Calculated properties

With r²SCAN+rVV10, we obtain for the Rh(110)/Hf0.5Zr0.5O2(100)/Rh(110) heterostructure in short circuit with Hf0.5Zr0.5O2 in the P42/nmc phase (8 cation planes thick, ordered alloy, clamped to the polar phase's lattice, pseudocubic indices, fourfold axis in the plane along the polar phase's long axis, fcc Rh strained to fit the film, abrupt single-domain model, at the wider of its two interfaces) (remark: not checked against measurements; the film didn't stay uniform, so its phase and any polarization are only the starting ones; the film reconstructed here) a surface density of contacts between the film's Hf and the electrode's Rh of 7.6 per nm², a closest Hf(film)···Rh(electrode) contact of 2.85 Å and an interatomic distance averaged over Hf(film)···Rh(electrode) contacts of 3.23 Å.